[transition-state theory on rev-vdW-DF2//r²SCAN+rVV10] bare Cu(111) slab, reaction Hf(NMe2)4 → C8H23HfN4* + H* (by C-H scission; Hf(NMe2)4 = tetrakis(dimethylamido)hafnium) at a full inhibitor layer of acetic acid (bound by AcOH → C2H3O2* + ½ H2; 6.7 per nm²), less one molecule per cell,, 1.48 nm² cell, gas at 10 Pa (remark: not checked against measurements; a product has no bond to the surface, and might desorb; assumes that the H is carried off; with estimated vibrations): log10 of the net rate per site in s⁻¹, ignoring competing reactions (150 °C) = -12.6, log10 of the net rate per site in s⁻¹, ignoring competing reactions (250 °C) = -11.3, log10 of the net rate per site in s⁻¹, ignoring competing reactions (350 °C) = -10.3
[r2SCAN] N_O in amorphous In-Ga-Zn-O (In:Ga:Zn = 4:1:1), at an O site originally bonded to Ga at 2.07 Å, In at 2.18 Å, In at 2.19 Å, In at 2.20 Å (remark: a learned potential made the glass; not checked against measurements, and a related check on crystals missed; a single hole may be bound too weakly; one site in one model): transition level below conduction band (+1/0) = 0.62 eV, transition level below conduction band (0/-1) = 0.11 eV, transition level above valence band (+1/0) = 0.53 eV, transition level above valence band (0/-1) = 1.04 eV
[rev-vdW-DF2//r²SCAN+rVV10] (1̄11) surface of monoclinic HfO₂, bare at first, then loaded with 5.3 HCl per nm², reaction HCl(g) → HCl(surface, split or whole), 1.31 nm² cell (remark: not checked against measurements; a rebuilt layer, which a real surface needn't reach): mean reaction energy (from zero up to this coverage) = -1.48 eV, mean reaction energy (from 3.1 per nm² up to this coverage) = -1.16 eV
[HSE06 (relaxed in HSE06)] N on O's site in amorphous In-Ga oxide (In:Ga = 1:1), at an O site originally bonded to Ga at 1.90 Å, Ga at 1.92 Å, In at 2.24 Å (remark: a learned potential made the glass; not checked against measurements, and a related check on crystals missed; the RPA puts such levels lower in energy; one site in one model; may include the glass's own relaxation; includes a lasting rearrangement of the glass): transition level below conduction band (+1/-1) = 0.76 eV
[PBEsol + Kubo-Greenwood] Pd2Si (P-62m), randomly placed Si atoms on Pd sites, 12.2 per 100 lattice sites, or 18% of the Pd sites, atoms at rest, averaged over directions (remark: not checked against measurements; part may come from the host's own distortion; the lattice partly rebuilt itself on relaxing; a cell changed shape, which a film might not allow): residual resistivity = 157 μΩ cm, residual resistivity per defect concentration = 13 μΩ cm per % of sites
[r2SCAN] amorphous InGaZnO4 of low density (4.75 g/cm³), O atom (bonded to 2 In and 2 Zn; 3.75 Å from the defect) at interstitial H (charge -1; as a hydroxyl; nearest metals Ga at 2.4 Å, Zn at 2.6 Å, In at 2.8 Å, Zn at 3.3 Å and Zn at 3.4 Å) (remark: such values missed their lab check; a learned potential made the glass; metals trap two of the electrons, and in HSE06 such forms are almost never as stable as charge +1; includes a lasting rearrangement of the glass): quadrupole coupling C_Q of ¹⁷O = 1.49 MHz, field-gradient asymmetry η = 0.74
[ωB97M-V//ωB97X-D3(BJ)] gaseous GaEtCl, name: chloro(ethyl)gallium: change in the cation's energy on relaxing from the neutral's geometry = -1.05 eV, change in the anion's energy on relaxing from the neutral's geometry = -0.49 eV
[r²SCAN with HSE06 band edges] 3C-silicon carbide, Re at the Si position (ReSi) (remark: such peaks were too low in GaN): emission peak if radiative (electron capture at charge +2) = 1.43 eV
[r²SCAN ΔSCF] am-Ga₂O₃, Ga atom (with a share of the trapped electrons; neighbours O at 1.87, 1.96 and 2.02 Å; nearest metal Ga at 2.63 Å; 1.26 Å from the defect) at an O vacancy (charge 0; the missing O was bonded to 2 Ga; nearest metals Ga at 1.3 Å, Ga at 1.6 Å, Ga at 3.0 Å, Ga at 3.5 Å and Ga at 3.7 Å) (remark: not checked against measurements; a learned potential made the glass; includes a lasting rearrangement of the glass): core-level Ga 2p binding-energy shift (relative to its element's mean in the defect-free film) = 0.07 eV
[HSE06 on r²SCAN+rVV10 geometries] a free-standing (112) film of 8 cation layers cut from tetragonal (P42/nmc) Hf0.5Zr0.5O2, indexed on a 3.6 × 3.6 × 5.2 Å cell, Hf and Zr in alternate planes, with 1 HF taken up on each face per 37 Å² cell (remark: not checked against measurements; it may have no barrier to the lower form; rough, as the bare film leaves this phase; only metastable): energy change from the bare film (per HF taken up, negative if favorable) = -2.407 eV
[PBE0-D3(BJ)//ωB97X-D3(BJ)] Cl-atom loss on electron ionization of gaseous NFCl₂ (products: NFCl⁺ + Cl + 2 e⁻) (remark: not checked against measurements): thermochemical threshold energy at 0 K = 12.21 eV
[ωB97X-D3(BJ)] gaseous TiS⁻, doublet, anion of: titanium monosulfide: zero-point energy = 0.033 eV, harmonic wavenumber = 526 cm-1
[PW6B95-D3(BJ)//ωB97X-D3(BJ)] post-reaction complex for the gas-phase silyl transfer TiF₄ + SiHCl₃ → Ti(SiCl₃)F₃ + HF, singlet (remark: not checked against measurements): enthalpy at 298 K relative to the separated reactants = 151.7 kJ/mol
[r²SCAN+rVV10] amorphous Si₂N₂O substrate exposing 1.7 NH₂, 3.4 OH and 3.4 NH sites per square nanometer, reaction N-H* + Si2H6 → N-SiH3* + SiH4, 1.18 nm² cell (remark: this method missed its lab check on barriers; its edge-sharing tetrahedra may be unusually reactive; one patch of a glass that a learned potential made; the slab has a lower form): activation barrier (from the adsorbed state) = 1.77 eV, transition-state energy (relative to the separated reactants) = 1.30 eV
[r2SCAN] Nb_Si in the Mo(110)/a-SiO₂/Mo(110) stack with 1.8 excess O per nm², 2.6 Å from the electrode's outer plane at interface 1, at a site bonded to 4 O, 8.9×10¹³ per cm² (remark: one site in one model): number of Bader electrons that the electrode gains from the defect = -0.24, length of the Nb atom's shortest bond, to O = 1.97 Å, Bader charge of the Nb atom = 2.10 e
[PBEsol + Boltzmann transport with a constant relaxation time] BaGaGe (P6₃/mmc, hexagonal), r2SCAN structure (remark: the same calculation in r2SCAN missed its lab check on Hall coefficients for a constant mean free path; a component's sign depends on the scattering that is assumed): ordinary weak-field Hall coefficient at 295 K (negative if electron-like) (field along a) = 1.37 ×10⁻¹⁰ m³/C, ordinary weak-field Hall coefficient at 295 K (negative if electron-like) (field along c) = -18.8 ×10⁻¹⁰ m³/C, ordinary weak-field Hall coefficient at 295 K (negative if electron-like) (averaged over directions) = -5.34 ×10⁻¹⁰ m³/C
[HISS] alpha-quartz silicon dioxide, P at the O position (PO), net spin 0 μB at charge +3 and 1 μB at charge +2 (remark: it has rearranged away from the named sites; one charge is never the lowest (negative U); a lower electronic state was found; an unsure charge correction; one vibration describes it poorly; such values missed their lab check): Huang Rhys factor (charge +3, from the geometry of charge +2) = 43, effective phonon energy (charge +3, along the +3/+2 configuration coordinate) = 45 meV, Huang Rhys factor (charge +2, from the geometry of charge +3) = 120, effective phonon energy (charge +2, along the +3/+2 configuration coordinate) = 21 meV, emission width at 0 K (electron capture at charge +3) = 0.60 eV
[ωB97M-V//ωB97X-D3(BJ)] the gas-phase dissociative electron attachment e⁻ + GaMeBr2 → GaBr2⁻ + CH3 (remark: not checked against measurements): thermochemical threshold energy at 0 K = -0.06 eV
[PBEsol on HSE06 geometries] Si (silicon), Mg at a substitutional site (MgSi), charge 0, spin 1, about C3v symmetry, nucleus: Si with 4 Si at 2.35 to 2.36 Å, 5.81 Å from the atom with the most spin, mean of 6 alike (remark: the isotropic part lacks core polarization): isotropic ²⁹Si hyperfine coupling a = -2.95 MHz, axial ²⁹Si hyperfine coupling b (A∥ = a + 2b) = -1.15 MHz
[CCSD(T)//ωB97X-D3(BJ)] gas-phase reaction e + GaH(OH)₂ → OH⁺ + GaH(OH) + 2e (remark: not checked against measurements): thermochemical threshold energy at 0 K = 17.49 eV
[r²SCAN+rVV10] Ca and Zr co-doped wurtzite Al₀.₇₅Sc₀.₂₅N (4.17% and 4.17% of cation sites, respectively), stress-free, one quasi-random Al32Sc12Zr2Ca2N48 cell (remark: this method missed its lab check): electromechanical coupling kt² = 16.9 %
[ωB97M-V/SMD//B3LYP-D4 with 12 explicit outer waters plus a DLPNO-CCSD(T) correction found without them] aqueous equilibrium [SbCl(OH)2] + Cl⁻ + H⁺ ⇌ [SbCl2(OH)(H2O)] (remark: not checked against measurements, and ωB97M-V/SMD's mean absolute error on binding constants is 1.8 log units): log10 of the equilibrium constant at 25 °C = 1.8
[r²SCAN+rVV10] short-circuited ZrB₂(0001)/HfO₂(001)/ZrB₂(0001) capacitor with a polar Pca2_1 film and B-terminated electrodes, 8 cation planes thick, AlB2-type ZrB2 strained to fit the film, abrupt single-domain model, polarization counted from cubic fluorite (remark: this method missed its lab check; includes any change in the interface's bonding): change in the electron barrier on polarization switching (pointing away from the electrode minus toward it) = -0.74 eV, change in the electron barrier on polarization switching (pointing away from the electrode minus toward it, scaled to a thick film) = -0.61 eV, effective screening length = -0.049 Å
[B2GP-PLYP-D3(BJ)//ωB97X-D3(BJ)] dissociative electron attachment to gas-phase TaF₂(OH) yielding TaF(OH)⁻ + F (remark: not checked against measurements; a ground state's spin is unsure): thermochemical threshold energy at 0 K = 5.67 eV
[rev-vdW-DF2] decomposition of the SiN adsorbate to N and Si adatoms on aluminum-terminated theta-CuAl₂(001) (remark: not checked against measurements): reaction energy (each species adsorbed separately) = -0.86 eV
[ωB97M(2) with measured sublimation enthalpies and rev-vdW-DF2's formation energy of the solid] reaction 2 Ni(tmeda)Cl2(g) + SiH4(g) → Ni2Si(s) + 2 tmeda(g) + 4 HCl(g), tmeda: tetramethylethylenediamine (remark: the same calculation in ωB97M-V missed its lab check): reaction enthalpy at 298 K = 1.09 eV
[HSE06 ΔSCF on r²SCAN+rVV10 geometries] β-Si₃N₄ (0001) facet functionalized with NH₂ at 6.0/nm² and NH at 6.0/nm², surface N atom (bonded to H and Si, and to Hf of the adsorbate; accepting an H bond from N; 0.1 Å above the adsorbate-free surface's top heavy atom) beside the adsorbed product of the step N-H* + Hf(NEt2)4 → N-Hf(NEt2)3* + HNEt2, coverage 0.67 per nm² (remark: its lab check passed, but had no case like this; the product may have lower forms): core-level N 1s binding energy (from the vacuum level of the adsorbate-free surface, calibrated to one measured line) = 400.40 eV, core-level N 1s binding-energy shift (relative to the substrate's own line) = -0.04 eV
[LAK on r²SCAN geometries] amorphous mixed oxide of indium, gallium and zinc in the atomic proportions 1:3:6, O atom (neighbours Ga at 1.85 Å (which has 4 O), Ga at 1.87 Å (4 O), Zn at 2.02 Å (5 O); 2.61 Å from the defect) at interstitial H (charge 0; as H on metal; nearest metals Zn at 1.8 Å, Ga at 2.8 Å, Zn at 2.9 Å, Zn at 3.0 Å and Zn at 3.2 Å) (remark: a learned potential made the glass; the structure isn't a minimum in HSE06; this form is never the stable one in HSE06): net s spin on the atom (in its PAW sphere) = 0.004 electrons, net p spin on the atom (in its PAW sphere) = 0.046 electrons
[r²SCAN+rVV10] hydrogenated amorphous silicon carbonitride (SiCN:H) with 21% H (modelled as Si46N32C26H28), one CO2 molecule, at one cell's lowest site, centred 2.24 Å from the nearest atom of the undisturbed glass, closest contact O to H 2.27 Å, at rest (remark: the glass is a bond-switching model; bonds of the glass change; for the intact gas, which may also react with the glass; counted from a lower form of the glass): harmonic wavenumber of the guest with the glass held still (7th highest mode) = 90 cm-1, harmonic wavenumber of the guest with the glass held still (8th highest mode) = 80 cm-1, harmonic wavenumber of the guest with the glass held still (9th highest mode) = 60 cm-1
[harmonic transition-state theory on RPBE//rev-vdW-DF2] reaction Ti(cyclo[CCHCHCHCHCH])(C6H6)* → Ti(C6H6)* + cyclo[CCHCHCHCHCH]* on Al-terminated γ-TiAl(110) (remark: may include the slab's own magnetism; the program warned about an electronic state): log10 of the backward rate constant in s⁻¹ (300 °C, per site at unit coverages) = 7.6
[B2GP-PLYP-D3(BJ)//ωB97X-D3(BJ)] dissociative ionization of gaseous MoH(CO) into Mo(CO) + H⁺ + 2 e⁻ by electron impact (remark: not checked against measurements): thermochemical threshold energy at 0 K = 16.39 eV
[HSE06 on r²SCAN geometries] amorphous mixed oxide of indium, gallium and zinc in the atomic proportions 4:2:3, O atom (bonded to 3 In; 3.12 Å from the defect) at an O vacancy holding one H (charge +1; as H on metal; the missing O was bonded to 3 In; nearest metals In at 2.0 Å, In at 2.5 Å, Zn at 2.8 Å, In at 2.9 Å and In at 3.3 Å) (remark: such values missed their lab check; a learned potential made the glass; the sign means little, as η is near 1): quadrupole coupling C_Q of ¹⁷O = 3.48 MHz